Simulation summary

| Crystal | Symmetry | System | Functional | Remark | Substitutional energy [eV] |
|---|---|---|---|---|---|
| monoclinic Ag$_8$Sn$_3$ | C2/m | point defect Al$_\text{Sn}$ (next to 11 Ag and 1 Sn), 1 out of 9 | r2SCAN | - | -0.20 |
| tetragonal NiCu$_8$ | I4/mmm | point defect Mn$_\text{Cu}$ (next to 10 Cu and 2 Ni), 1 out of 24 | r2SCAN | - | -0.18 |
| Ti2TaGe | P4/mmm | Pb substituting for Ge, 1 in 8 | MACE-MPA-0 (machine-learned potential) | - | 1.73 |
| trigonal Pd$_2$Ge | P31m | point defect Pt$_\text{Ge}$ (site 2 of 2), 1 out of 9 | HSE06 | doubtful | 2.21 |
| HfZr4Zn3 | P4/mmm | Ta substituting for Zr (next to 4 Hf, 4 Zn and 4 Zr), 1 in 16 | PBEsol | - | 0.63 |
| cubic ordered Ba$_{0.5}$Sr$_{0.25}$Ca$_{0.25}$ | F-43m | point defect Zr$_\text{Ca}$, 1 out of 8 | HSE06 | doubtful: it includes the strain energy of another functional's geometry | 2.49 |
| orthorhombic La$_4$Pt$_3$Ag | Pmm2 | point defect Zn$_\text{Ag}$, 1 out of 4 | BEEF-vdW | doubtful: it includes the strain energy of another functional's geometry | -0.12 |
| gamma-pentaniobium trisilicide | - | point defect Pt$_\text{Si}$, 1 out of 12 | OFR2 | doubtful: it includes the strain energy of another functional's geometry | 0.54 |
| CuAl2-type iron digermanide | - | point defect Os$_\text{Fe}$, 1 out of 8 | PET-OMat-S (machine-learned potential) | - | 0.44 |
| Ba3SrNb2O9 | P-3m1 | Sn substituting for Nb, 1 in 4 | r2SCAN+D3(BJ)-ATM | - | 6.41 |
| triclinic Ca$_2$AlGeP | P-1 | point defect Si$_\text{Al}$, 1 out of 6 | PBEsol+D3(BJ) | doubtful: it includes the strain energy of another functional's geometry | 0.54 |
| tetragonal germanium(IV) nitride | I4$_1$/amd | point defect Au$_\text{Ge}$ (6-fold site), 1 out of 12 | optPBE-vdW | doubtful: it includes the strain energy of another functional's geometry | 4.27 |
| B20 PtAl | P2$_1$3 | point defect Ag$_\text{Pt}$, 1 out of 16 | HSE06 | - | 1.97 |
| tetragonal Zr$_4$WZn$_3$ | P4/mmm | point defect Ni$_\text{Zn}$ (next to 1 W, 5 Zn and 8 Zr), 1 out of 12 | r2SCAN | - | 0.32 |
| rhombohedral NiCu$_2$Al$_2$ | R3m | point defect In$_\text{Al}$ (next to 6 Al and 6 Cu), 1 out of 14 | HSE06 | - | 1.00 |
| triclinic Ga$_2$Al$_2$N$_3$As | P1 | point defect S$_\text{As}$ (next to 1 Al and 3 Ga), 1 out of 4 | PBEsol | - | -1.04 |
| rhombohedral CsCrSe$_2$ | R-3m | point defect P$_\text{Se}$, 1 out of 14 | PET-OMat-S (machine-learned potential) | - | 1.57 |
| antiperovskite Sr3SnO | Pm-3m | F substituting for O, 1 in 7 | PBEsol | - | 0.60 |
| tetragonal CaIrAl$_4$Si$_2$ | P4/mmm | point defect In$_\text{Si}$, 1 out of 8 | LDA | - | 0.64 |
| monoclinic TaNbO$_5$ | C2 | point defect H$_\text{O}$ (site 1 of 6), 1 out of 20 | r2SCAN | - | 5.07 |
| lautite (CuAsS) | Pnma | Br substituting for S, 1 in 8 | HSE06 | - | 1.02 |
| tetragonal CuTi$_2$Sb$_3$ | P-4m2 | point defect Sn$_\text{Sb}$ (5-fold site), 1 out of 12 | LDA | doubtful: it includes the strain energy of another functional's geometry | 0.60 |
| tetragonal Y$_2$Sc$_4$Sn$_3$O$_2$ | I4/mmm | point defect Ge$_\text{Sn}$ (8-fold site), 1 out of 9 | PBEsol | doubtful: it relaxed to a cell whose proportions differ from the given one's by over 8% | -0.50 |
| tetragonal distrontium stannate | P4$_2$/ncm | point defect S$_\text{O}$ (site 2 of 3), 1 out of 16 | mBEEF | doubtful: it includes the strain energy of another functional's geometry | 3.90 |